[DFT (r2SCAN)] Al4 As5 Ga1 [Cm], -2% uniaxial strain along [001] (remark: doubtful): mean electron effective mass = 0.32 m_e